Calculated properties

ordered ZnTe₀.₈Se₀.₂ (Imm2, #44); DD-r2SCANH with spin-orbit coupling; theoretical band gap: 2.1 eV